Simulation summary

| Formula | Symmetry | Theory | Result |
|---|---|---|---|
| Bi6O8Te | No. 148 | DFT (r2SCAN) | crystallographic density Dx 7.75 g/cc; E_hull (compound itself excluded from the hull) 30 meV per atom; E_coh per atom 3.72 eV/atom |
| PbSnI6 | No. 164 | r²SCAN+rVV10 | crystallographic density Dx 4.93 g/cc; E_hull (compound itself excluded from the hull) 22 meV per atom; E_coh per atom 2.42 eV/atom |
| KAlSi | P63/mmc | DFT (r2SCAN) | crystallographic density Dx 1.84 g/cc; E_hull (compound itself excluded from the hull) 47 meV per atom; E_coh per atom 3.14 eV/atom |
| Na8Ti8S31 | No. 1 | r²SCAN+rVV10 | crystallographic density Dx 2.64 g/cc; E_hull (compound itself excluded from the hull) 16 meV per atom; E_coh per atom 4.21 eV/atom |
| AlTaMoO6 | No. 14 | r²SCAN+rVV10 | crystallographic density Dx 7.04 g/cc; E_hull (compound itself excluded from the hull) 61 meV per atom; E_coh per atom 6.74 eV/atom |
| NaBC | No. 194 | DFT (r2SCAN) | crystallographic density Dx 2.68 g/cc; E_hull (compound itself excluded from the hull) 25 meV per atom; E_coh per atom 5.08 eV/atom |
| NaCu3Pt4O12 | Im-3 | DFT (r2SCAN) | crystallographic density Dx 9.49 g/cc; E_coh per atom 4.21 eV/atom; electronic density of states at the Fermi level N(EF) 0.252 per eV per atom |
| MgWN2 | No. 187 | DFT (r2SCAN) | crystallographic density Dx 9.95 g/cc; E_coh per atom 5.77 eV/atom |
| Ni5Rh2O8 | No. 2 | r²SCAN+U | crystallographic density Dx 6.98 g/cc; E_hull (compound itself excluded from the hull) 93 meV per atom |
| Ba3Ti14N21 | P3 | DFT (r2SCAN) | crystallographic density Dx 4.64 g/cc; E_hull (compound itself excluded from the hull) 32 meV per atom; E_coh per atom 6.13 eV/atom; electronic density of states at the Fermi level N(EF) 0.25 per eV per atom |
| MnAu6Al2 | No. 189 | DFT (r2SCAN) | crystallographic density Dx 14.36 g/cc; E_hull (compound itself excluded from the hull) 87 meV per atom; E_coh per atom 3.67 eV/atom; electronic density of states at the Fermi level N(EF) 0.21 per eV per atom |
| Cs2MgSnSe2S2 | No. 113 | r²SCAN+rVV10 | crystallographic density Dx 4.24 g/cc; E_coh per atom 3.50 eV/atom |
| Sc12Co6Pb | No. 204 | DFT (r2SCAN) | crystallographic density Dx 5.02 g/cc; E_hull (compound itself excluded from the hull) 37 meV per atom; E_coh per atom 4.43 eV/atom; electronic density of states at the Fermi level N(EF) 0.38 per eV per atom |
| NiCu2Al3 | No. 160 | DFT (r2SCAN) | crystallographic density Dx 5.41 g/cc; E_hull (compound itself excluded from the hull) 90 meV per atom; E_coh per atom 4.19 eV/atom; electronic density of states at the Fermi level N(EF) 0.30 per eV per atom |
| NdThTaSiO8 | No. 5 | DFT (r2SCAN) | crystallographic density Dx 7.74 g/cc; E_hull (compound itself excluded from the hull) 44 meV per atom |
| SrLaNiO4 | No. 63 | DFT (r2SCAN) | crystallographic density Dx 6.43 g/cc; E_hull (compound itself excluded from the hull) 11 meV per atom; E_coh per atom 5.76 eV/atom |
| Tm4Rh7Ge6 | No. 229 | DFT (r2SCAN) | crystallographic density Dx 10.74 g/cc; E_hull (compound itself excluded from the hull) -70 meV per atom; electronic density of states at the Fermi level N(EF) 0.46 per eV per atom |
| Ag2In8SbAs6Te3 | No. 5 | DFT (r2SCAN) | crystallographic density Dx 5.69 g/cc; E_hull (compound itself excluded from the hull) 35 meV per atom; E_coh per atom 2.90 eV/atom; electronic density of states at the Fermi level N(EF) 0.10 per eV per atom |
| ordered GeTe0.5Se0.5 | No. 186 | DFT (r2SCAN) | crystallographic density Dx 5.36 g/cc; E_hull (compound itself excluded from the hull) 16 meV per atom; E_coh per atom 3.27 eV/atom |
| BaHf6N8 | P2/m | r²SCAN+rVV10 | crystallographic density Dx 10.42 g/cc; E_hull (compound itself excluded from the hull) 24 meV per atom; E_coh per atom 7.24 eV/atom; electronic density of states at the Fermi level N(EF) 0.17 per eV per atom |
| TiV2C | No. 63 | DFT (r2SCAN) | crystallographic density Dx 5.86 g/cc; E_hull (compound itself excluded from the hull) 84 meV per atom; E_coh per atom 5.83 eV/atom; electronic density of states at the Fermi level N(EF) 0.69 per eV per atom |
| LuCo4B4 | No. 137 | DFT (r2SCAN) | crystallographic density Dx 8.91 g/cc; E_hull (compound itself excluded from the hull) -10 meV per atom; electronic density of states at the Fermi level N(EF) 0.33 per eV per atom |
| CsSc4FeOsTe2 | No. 65 | DFT (r2SCAN) | crystallographic density Dx 5.37 g/cc; E_hull (compound itself excluded from the hull) 191 meV per atom; E_coh per atom 4.44 eV/atom; electronic density of states at the Fermi level N(EF) 0.20 per eV per atom |
| La5Ni2PtGa2Si3BrF | No. 164 | r²SCAN+rVV10 | crystallographic density Dx 6.56 g/cc; E_hull (compound itself excluded from the hull) 47 meV per atom; E_coh per atom 5.30 eV/atom; electronic density of states at the Fermi level N(EF) 0.59 per eV per atom |